Crystal; Symmetry; Case; Theory; Remark; Result
Al (aluminum); -; substitutional Si dopant, sublattice concentration 1/27; DFT (PBE); doubtful: the k-mesh, or the interpolation on it, may be too coarse; N(E) within ~0.4 eV of E_F 0.439 states/eV per atom
HfIrO8VW; Pmmm; -; MACE-MPA-0 (machine-learned potential); -; bulk modulus B_0 195 GPa
orthorhombic germanium monosulfide; Pnma; Br replacing S, 6.25% Br-doped, under +1.2% (100) epitaxial strain; rev-vdW-DF2; -; "unit-cell parameter a 10.61 Å; b 3.732 Å; c 4.331 Å; average distance from the impurity site to the 3 nearest atoms 2.860 Å; atomic volume change ΔΩ/Ω_0 0.619 %"
InGaSe2; P63mc; -; r²SCAN+D4; -; average volume per atom 27.2 Å^3/atom
C6LiNa5; Imm2; (010) slab, film thickness 6.1 Å; WC; -; IP 4.43 eV
CaCuP; P6_3/mmc; S replacing P, sublattice concentration 1/8; r2SCAN meta-GGA; -; ΔE_sub 0.02 eV
Bi2Ca; Cmcm; (001) slab, film thickness 9.0 Å; DFT (PBEsol); -; "mean nearest-neighbor separation 3.114 Å; slab thickness d between the centres of the outermost atoms 6.862 Å; minimum nearest-neighbour distance 3.015 Å"
HfPtSe6Sn; P3m1; neutral Hf-site vacancy, supercell size: 36 atoms; PBE+D3(BJ); doubtful; "net μ_spin per cell 0.138 Bohr magnetons; maximum atom-resolved spin moment 0.019 Bohr magnetons"
Zr2GeSiO8; I-4; -; DFT (PBEsol); -; formation energy -2.90 eV atom⁻¹
O4RuTi; Cmmm; In replacing Ti, sublattice concentration 1/4; revTPSS; -; "N(E) within ~0.4 eV of E_F 0.553 states/eV per atom; near-E_F spin polarization -16.68 %; net μ_spin per cell 4.422 Bohr magnetons; maximum atom-resolved spin moment 1.191 Bohr magnetons"
CaNiP2Zn; I-4m2; -; PET-OMat-S (machine-learned potential); -; "polycrystalline shear modulus in the Voigt-Reuss-Hill approximation 28.20 GPa; Young's modulus (Voigt–Reuss–Hill average) 74.79 GPa; c11 159.5 GPa; c12 44.18 GPa; c13 59.00 GPa; c33 65.22 GPa"
ordered CdS0.5Se0.5; P3m1; neutral Se-site vacancy (site 1 of 2), relative to the pure elements, supercell of 32 atoms; PET-OMat-S (machine-learned potential); -; formation energy E_f 2.64 eV
D022 GaMn3; I4/mmm; neutral Mn-site vacancy (site 1 of 2), supercell size: 32 atoms, chemical potential limit: Ga-rich; PET-OMat-S (machine-learned potential); -; formation energy E_f 1.31 eV
L12 AgAu3; Pm-3m; -; r2SCAN meta-GGA; doubtful: it includes the strain energy of another functional's geometry; formation energy -0.06 eV atom⁻¹
Br5Cs3Zn; I4/mcm; Cu replacing Zn, sublattice concentration 1/4; DFT (PBEsol); -; "unit-cell parameter a 9.517 Å; c 15.02 Å; average distance from the impurity site to the 4 nearest atoms 2.372 Å; atomic volume change ΔΩ/Ω_0 -0.300 %"
HfSn; R-3m; (11-20) slab, film thickness 8.0 Å; DFT (PBEsol); -; N(E) within ~0.2 eV of E_F 0.521 states/eV per atom